Simulation summary

| compound | symmetry | method | bulk modulus K [GPa] |
|---|---|---|---|
| tetragonal hafnium silicon telluride | No. 129 | GGA-PBEsol | 57 |